Computed values

K2NaAlP2 [Ibam] | r²SCAN+rVV10 | square root of the per-axis mean-square displacement (MSD) of K at 298 K 0.144 Å | square root of the per-axis mean-square displacement (MSD) of Na at 298 K 0.126 Å | square root of the per-axis mean-square displacement (MSD) of Al at 298 K 0.097 Å | square root of the per-axis mean-square displacement (MSD) of P at 298 K 0.103 Å
tetragonal SnCd₂SiAs₄ [I4̄, #82], at 600 K | r²SCAN+rVV10 | lattice contribution to the thermal conductivity 2.6 W/m·K | isotopically pure lattice thermal conductivity 2.6 W/m·K | lattice thermal conductivity κL for 100 nm grains 1.5 W/m·K | lattice thermal diffusivity 1.7 mm²/s | volumetric heat capacity at constant volume 1.58 MJ/(m³ K) | heat-capacity-weighted mean anharmonic linewidth relative to frequency (%) 3.0
Rb4OBr2 [I4/mmm] | r²SCAN+rVV10 | maximum phonon wavenumber 327 1/cm | highest long-wavelength LO phonon frequency ωLO 302 1/cm | first moment of the normalized phonon density of states 93 1/cm | Debye temperature from the mean phonon frequency 179 K | largest frequency gap in the phonon band structure 83 1/cm | zero-point energy correction 17.4 meV per atom
SnNb2O6 [R3m] | DFT (r2SCAN) | electron–LO-phonon coupling constant αe 7.70 | hole polaron coupling constant (Froehlich alpha) 6.52 | effective longitudinal optical phonon frequency 61 meV
cubic Al₆Ca₄O₁₂S [I4̄3m, #217] | DFT (r2SCAN) | maximum longitudinal piezoelectric coefficient e33* 0.54 C m⁻² | maximum longitudinal piezoelectric coefficient d33* 7.0 pC/N | maximum shear piezoelectric coefficient d 12.2 pC/N | absolute value of the hydrostatic piezoelectric charge coefficient 0.0 pC/N | largest longitudinal piezoelectric voltage constant 102 mV m/N | square of the maximum thickness-mode electromechanical coupling factor 3.1 %
tetragonal PtLa₂BaO₅ [P4/mbm, #127], electrons as charge carriers | HSE06 with spin–orbit coupling | Seebeck coefficient S at T = 900 K and doping concentration 1e+18 cm⁻³ -650 μV/K | Seebeck coefficient S at T = 900 K and doping concentration 1e+19 cm⁻³ -453 μV/K | Seebeck coefficient S at T = 900 K and doping concentration 1e+20 cm⁻³ -260 μV/K | Seebeck coefficient S at T = 900 K and doping concentration 1e+21 cm⁻³ -101 μV/K
tetragonal Sc₂Ba₃S₆ [I4/mmm, #139], valence-band holes | r²SCAN with spin–orbit coupling | maximum S²σ/τ at room temperature 4.7 ×10¹⁰ W/(m K² s) | maximum S²σ/τ at 600 K 11 ×10¹⁰ W/(m K² s) | maximum S²σ/τ at 900 K 21 ×10¹⁰ W/(m K² s)
zinc-blende beryllium monoxide | DFT (r2SCAN) | calculated minimum direct band gap 8.51 eV [measured: BeO (P63mc): band gap = 10.6 eV]
O3-RhNaO₂, at 600 K | DFT (r2SCAN) | 50% thermal conductivity accumulation frequency at 100 nm grain size 141 1/cm | 90% thermal conductivity accumulation frequency at 100 nm grain size 249 1/cm
orthorhombic AgTlSe [Pnma, #62] | r²SCAN with spin–orbit coupling (remark: The undoped crystal's own electrons and holes change the coefficient by 10 μV/K or more up to 10¹⁸ per cm³ at 600 K and up to 10¹⁹ at 900 K, and the second set's often at heavier doping and lower temperature too. Those values, of which some even have their sign reversed, hang on the gap, and on giving electrons and holes the same relaxation time. r2SCAN usually makes a gap too narrow. HSE06 gives these bands a gap of 0.99 eV) | a-axis Seebeck coefficient αa (undoped, T = 600 K) -348 μV/K | a-axis Seebeck coefficient αa (undoped, T = 900 K) -193 μV/K | intrinsic Seebeck coefficient along the b axis at 600 K -323 μV/K | intrinsic Seebeck coefficient along the b axis at 900 K -234 μV/K | intrinsic Scc(600 K) -240 μV/K | intrinsic Scc(900 K) -202 μV/K
MgCdTe2 [P-4m2] | r²SCAN and r²SCAN+rVV10 (remark: signs depend on the cell's orientation) | electro-optic coefficient r51 3.75 pm/V | electro-optic coefficient r13 3.48 pm/V
hexagonal PdBaO₃ [P6₃cm, #185] | DFT (r2SCAN) | frequency of the highest polar LO mode 617 1/cm
hexagonal Zn₃Ba₄F₁₄ [P6̄2m, #189], electrons as charge carriers | HSE06 with spin–orbit coupling | Seebeck coefficient S at T = 600 K and doping concentration 1e+18 cm⁻³ -510 μV/K | Seebeck coefficient S at T = 600 K and doping concentration 1e+19 cm⁻³ -314 μV/K | Seebeck coefficient S at T = 600 K and doping concentration 1e+20 cm⁻³ -136 μV/K
orthorhombic InZnON [Pca2₁, #29] | DFT (r2SCAN) | spontaneous polarization Ps 94.2 μC cm⁻² | barrier height for polarisation switching, upper bound 60.2 meV per atom | upper bound on the polar well depth 60.2 meV per atom | upper bound on the theoretical polarization switching field 17.4 MV/cm | energy difference ΔE (non-polar reference minus polar structure) 60.2 meV per atom
monoclinic La₂B₈O₁₅ [P2/c, #13] | DFT (r2SCAN) (remark: without LO-TO splitting) | top zone-centre optical mode 1288 1/cm
monoclinic SnNiSbO₆ [C2/c, #15] | r²SCAN+U | average vibrational frequency of the nickel atoms 186 1/cm | average vibrational frequency of the tin atoms 198 1/cm | average vibrational frequency of the antimony atoms 223 1/cm | average vibrational frequency of the oxygen atoms 448 1/cm